Computed values

Crystal	Case	Theory	Remark	Reacting C-H distance at the transition state [Å]	Reacting H-Ru distance at the transition state [Å]	Reacting C-Ru distance at the transition state [Å]
bare Ru(0001) slab	reaction Ru(EtCp)2 → C14H17Ru* + H* (by C-H scission; Ru(EtCp)2 = bis(ethylcyclopentadienyl)ruthenium) at a full inhibitor layer of CF3COOH (bound by CF3COOH → C2O2F3* + ½ H2; 6.3 per nm²), less one molecule per cell,, simulation cell cross-section 1.57 nm²	r2SCAN+rVV10	the inhibitors move aside, over an unknown barrier	1.73	1.98	2.41